{"compound": "LaBi4AgS8", "space_group": "R3m, no. 160", "system": "in the unit cell of LaIn4AgS8", "method": "PET-OMat-S (machine-learned potential)", "lowest optical phonon frequency at Γ (imaginary shown as negative) [1/cm]": -34.11}
{"compound": "Zn3Se2Te", "space_group": "Imm2", "method": "r²SCAN", "longest Zn–X distance (X = first-shell neighbor) [Å]": 2.634}
{"compound": "SrMgAu2Sn2", "space_group": "P-3m1", "method": "HSEsol+SOC", "electronic density of states near the Fermi level (within about 0.2 eV) [states/eV per atom]": 0.278}
{"compound": "ordered Al0.5In0.5N", "space_group": "Pmc2_1, no. 26", "method": "GGA-PBEsol", "cell volume per atom [Å³ per atom]": 12.7}